Calculated properties

Compound & Symmetry & Case & Theory & Remark & Result \\
\hline
an extra Ag atom in amorphous La2Si2O7 & - & charge 0, mean over cells & DFT-r2SCAN & not checked against measurements; a learned potential made the glass & barrier for 10 Å migration out of its deepest site 1.83 eV \\
copper dialuminide & I4/mcm & Pt diffusion by exchange with a vacancy, Pt substituting for Al together with an Al vacancy as the initial state, whose lowest-energy solute-vacancy complex places Pt on an Cu site & RPBE on r2SCAN geometries & not checked against measurements; activation energies built on it missed their lab check & migration energy along [001] 0.87 eV; upper-bound activation energy for migration in three dimensions 0.98 eV; energy of the highest solute–vacancy exchange transition state above the lowest-energy solute–vacancy pair 0.88 eV \\
near-surface N diffusion into the Si-terminated IrSi(011) slab & - & a, b, c labelled so that b < a < c, most weakly bound adatom of the N layer at 5.1 atoms per square nanometre (4 per cell), all other adatoms left adsorbed, from the lowest-energy site on the surface to the lowest-energy site no deeper than 2.15 Å & r2SCAN+rVV10 on rescaled rev-vdW-DF2 geometries & not checked against measurements; the layer reconstructs the surface, and other reconstructions may be lower; metastable, as a structure with two adatoms bonded lies lower; a whole plane shifted sideways, so it may depend on the slab's size; the saddle leads to a state with another adatom moved & overall ΔE‡ (no ZPE correction) 2.65 eV \\
monoclinic HfO2 & P21/c & F on O's site, threefold O site, charge +1 & PBEsol (partly with r2SCAN force constants) + T-matrix & not checked against measurements; the defect's scattering is probably a little low; a charged defect's resonance can depend on the cell's size; the host's anharmonic force constants fit less well than usual & lowest resonance frequency of phonon scattering from scattering phase shifts, sharp and broad resonances alike 6.6 THz \\